Simulation summary

Nb2Co2Pd (space group P4/mbm, no. 127) / r²SCAN / plasma frequency: 2.83 eV / square root of the mean-square Fermi velocity: 2.79 ×10⁵ m/s / electrical resistivity times electron MFP: 18.9 ×10⁻¹⁶ Ω m² / ħω_p,min: 2.48 eV / plasma frequency along the direction where it is highest: 3.42 eV / best-axis ρλ: 15.1 ×10⁻¹⁶ Ω m²
V4Ru5Pd (space group P4/mmm) / r²SCAN / plasma frequency: 3.77 eV / square root of the mean-square Fermi velocity: 3.13 ×10⁵ m/s / electrical resistivity times electron MFP: 12.0 ×10⁻¹⁶ Ω m² / ħω_p,min: 2.07 eV / plasma frequency along the direction where it is highest: 4.38 eV / best-axis ρλ: 8.87 ×10⁻¹⁶ Ω m²
Y2MnSi2 (space group C2/m, no. 12) / r²SCAN / plasma frequency: 0.70 eV / square root of the mean-square Fermi velocity: 1.89 ×10⁵ m/s / electrical resistivity times electron MFP: 219 ×10⁻¹⁶ Ω m² / ħω_p,min: 0.55 eV / plasma frequency along the direction where it is highest: 0.91 eV / best-axis ρλ: 131 ×10⁻¹⁶ Ω m²
Ni9AlB8 (space group Cmcm) / r²SCAN / plasma frequency: 1.98 eV / square root of the mean-square Fermi velocity: 1.58 ×10⁵ m/s / electrical resistivity times electron MFP: 21.5 ×10⁻¹⁶ Ω m² / ħω_p,min: 1.85 eV / plasma frequency along the direction where it is highest: 2.05 eV / best-axis ρλ: 20.3 ×10⁻¹⁶ Ω m²
CoRh5Ir4 (space group P4/mmm, no. 123) / r²SCAN / plasma frequency: 6.60 eV / square root of the mean-square Fermi velocity: 4.59 ×10⁵ m/s / electrical resistivity times electron MFP: 5.64 ×10⁻¹⁶ Ω m² / ħω_p,min: 3.96 eV / plasma frequency along the direction where it is highest: 7.59 eV / best-axis ρλ: 4.33 ×10⁻¹⁶ Ω m²
HfNiGa (space group P-62m, no. 189) / r²SCAN / plasma frequency: 3.04 eV / square root of the mean-square Fermi velocity: 4.70 ×10⁵ m/s / electrical resistivity times electron MFP: 25.3 ×10⁻¹⁶ Ω m² / ħω_p,min: 0.78 eV / plasma frequency along the direction where it is highest: 5.15 eV / best-axis ρλ: 8.85 ×10⁻¹⁶ Ω m²
Co4Al5Si (space group C2/m, no. 12) / r²SCAN / plasma frequency: 4.21 eV / square root of the mean-square Fermi velocity: 4.04 ×10⁵ m/s / electrical resistivity times electron MFP: 12.2 ×10⁻¹⁶ Ω m² / ħω_p,min: 3.63 eV / plasma frequency along the direction where it is highest: 5.04 eV / best-axis ρλ: 8.43 ×10⁻¹⁶ Ω m²
C15 EuRh2 / r²SCAN / plasma frequency: 4.16 eV / square root of the mean-square Fermi velocity: 2.77 ×10⁵ m/s / electrical resistivity times electron MFP: 10.7 ×10⁻¹⁶ Ω m² / degree of transport spin polarisation: -44 %